First-principles data

GGA-PBE run on VTaSe4 in Cmmm finished: near-Fermi-level density of states (DOS, window half-width ≈ 0.2 eV) = 0.692 states/eV per atom, electron spin polarization in an energy window around EF = 74.02 %, max. atomic spin moment ms = 1.593 μB
r²SCAN run on PdNi5 in C2/m finished: near-Fermi-level density of states (DOS, window half-width ≈ 0.2 eV) = 1.212 states/eV per atom, electron spin polarization in an energy window around EF = -77.05 %, max. atomic spin moment ms = 0.849 μB
DFT-LDA run on Mn3Al in Fm-3m, (110) surface, 4.0 Å film (remark: not the ground state; doubtful: the cells may be in different spin or electronic states, so their differences needn't come from the stated change) finished: magnetization M = 0.71 μ_B/atom
SCAN run on SiGe5N8 in Pm, neutral Cu interstitial, 28-atom cell, from the pure elements (remark: doubtful: it includes the strain energy of another functional's geometry) finished: formation energy = 3.62 eV
DFT-LDA run on rhombohedral dibismuth triselenide in R-3m (remark: doubtful: the gap is so narrow that the bands may be crossed or inverted) finished: calculated VBM–CBM gap = 0.04 eV; vs measured: band gap = 0.27 eV (tetradymite, 298 K)
GGA-PBE run on MgSnAs2(11-20) in R3m, 8.6-Å-thick slab finished: average distance from each atom to its closest neighbor = 2.580 angstrom, film thickness (nucleus to nucleus) = 7.432 angstrom, minimum interatomic distance = 2.514 angstrom
GGA-PBE run on NbWSe2Te2 in P3m1, vanadium atom occupying a W lattice site, 1/4 substitution (remark: doubtful) finished: near-Fermi-level density of states (DOS, window half-width ≈ 0.4 eV) = 0.582 states/eV per atom
GGA-PBE run on PdNiGeSi(010) in Pmc21, 5.9-Å-thick slab finished: near-Fermi-level density of states (DOS, window half-width ≈ 0.2 eV) = 0.504 states/eV per atom
GGA-PBE run on PtPdRu2Si4 in Pm, Zn substituting for Ru (site 2 of 2), 12.5% Zn finished: cell parameter a = 5.647 angstrom, unit cell dimension b = 3.198 angstrom, lattice constant c = 6.378 angstrom, average distance from the dopant site to its 6 nearest neighbors = 2.588 angstrom, lattice volume change on a per-atom basis = 0.910 %
AM05 run on sinoite (disilicon dinitride oxide), neutral Si vacancy (V_{Si}), 30 atoms/cell finished: total magnetization of the cell = 4 μB, max. atomic spin moment ms = 0.780 μB
r²SCAN run on KH2N in P42/ncm, (100) surface, 12.4 Å film finished: E_vac − E_CBM = 1.09 eV
r2SCAN+D3(BJ) run on ordered GaTe0.5Se0.5 in P63mc, As atom occupying a Se lattice site (As_{Se}), 1/8 substitution (remark: doubtful: the moment doesn't fit the electron count, so bands are partly filled on this k-mesh) finished: total magnetization of the cell = 0.560 μB, max. atomic spin moment ms = 0.064 μB
HSE run on BaAl2Te4(100) in I422, 8.5-Å-thick slab finished: calculated lowest direct bandgap = 2.857 eV
BLYP run on HfNI in R-3m, Y substituting for Hf, 1 in 8 (remark: doubtful: it includes the strain energy of another functional's geometry) finished: substitution energy = -0.05 eV
MACE-MPA-0 (machine-learned potential) run on TaNbC in P3m1, (11-20) surface, 9.3 Å film finished: surface energy γ = 2.93 J m⁻²
GGA-PBEsol run on NaAs(100) in P212121, 14.8-Å-thick slab finished: average distance from each atom to its closest neighbor = 2.685 angstrom, film thickness (nucleus to nucleus) = 13.33 angstrom, minimum interatomic distance = 2.357 angstrom
GFN1-xTB (tight binding) run on ordered Ge0.875Si0.125 in P3m1, Al atom occupying a Si lattice site (Al_{Si}), 1/4 substitution finished: calculated energy gap between occupied and unoccupied states = 0.000 eV
GGA-PBE run on ordered Hf0.5Ti0.5Si in Pmc21, vanadium atom occupying a Ti lattice site, 1/8 substitution finished: near-Fermi-level density of states (DOS, window half-width ≈ 0.4 eV) = 0.393 states/eV per atom
PBE+D3(BJ) run on CaAg in Cmcm, (100) surface, 6.2 Å film finished: surface energy γ = 0.94 J m⁻²
rVV10 run on tellurium (Te) in C2 finished: calculated VBM–CBM gap = 0.15 eV; vs measured: Te (trigonal): band gap = 0.33 eV (300 K, direct)
GGA-PBE run on L11 CoPt(10-10), 4.7-Å-thick slab finished: magnetization M = 1.17 μ_B/atom
GGA-PBE run on GeSiCSn(11-20) in P3m1, 3.7-Å-thick slab finished: calculated lowest direct bandgap = 0.756 eV
GGA-PBE run on HfWO4 in Cmmm, Sb atom occupying a W lattice site (Sb_{W}), 25% Sb-doped, -1% (001) epitaxial strain ({001} in tetragonal indexing) finished: cell parameter a = 6.759 angstrom, unit cell dimension b = 6.931 angstrom, lattice constant c = 3.181 angstrom, average distance from the dopant site to its 6 nearest neighbors = 2.251 angstrom, lattice volume change on a per-atom basis = 2.501 %
DFT-LDA run on SiO2 in I41/amd, (100) surface, 7.0 Å film (remark: doubtful: it includes the strain energy of another functional's geometry) finished: surface energy γ = 1.58 J m⁻²; vs measured: SiO2 (amorphous): mean surface energy = 0.259 J/m² (296 K, heat of solution)